First-principles data

crystal & symmetry & case & functional & density of states within about 0.4 eV of the Fermi energy [states/eV per atom] \\
\hline
Nb$_{2}$Mn$_{3}$Pd & P6$_{3}$/mmc & Pt atom occupying a Pd lattice site (PtPd), 1/6 substitution & r2SCAN & 0.890 \\